Computed values

r²SCAN+U run on ScTi3O6 (Cmmm) finished: calculated lowest direct bandgap = 0.88 eV
r2SCAN run on Sr5PtC2S2 (Cm, #8) finished: volume per atom = 28.1 A^3/atom
r²SCAN+rVV10 run on PbO2 (Fm-3m), (111) surface finished: surface energy = 0.85 J/m^2
r2SCAN run on TaPt2 (I4/mmm) finished: ΔE_f = -0.81 eV atom⁻¹
r2SCAN run on barium hexafluorozirconate (BaZrF6) (Fm-3m, #225) finished: crystal density = 2.89 g/cc, E_hull (compound itself excluded from the hull) = 82 meV per atom, atomization energy per atom = 5.72 eV atom⁻¹
r2SCAN run on AgScF6 (Fm-3m, #225) finished: ΔE_f = -2.63 eV atom⁻¹
SCAN run on CuHgF7 (P21, #4) finished: ΔE_f = -1.31 eV atom⁻¹
r²SCAN+U run on CoPd2ZrO6 (P-1, #2) finished: maximum on-site magnetic moment = 2.61 Bohr magnetons, saturation magnetization = 0.00 T, ferromagnetic stabilization energy relative to the lowest competing magnetic order = -5 meV per magnetic atom
r²SCAN+U run on Nd2CoMnO6 (P21/c, #14) (remark: 4f moments left out) finished: total magnetic moment per atom = 0.60 μB/atom
r2SCAN run on Cs3Au3Bi2 (P21/m, #11) finished: crystal density = 6.97 g/cc, E_hull (compound itself excluded from the hull) = 21 meV per atom, atomization energy per atom = 2.56 eV atom⁻¹
r2SCAN run on Be7B2C3 (R3m) finished: total magnetic moment per atom = 0.00 μB/atom
r²SCAN+rVV10 run on Sc4As2S3 (C2, #5) finished: total magnetic moment per atom = 0.00 μB/atom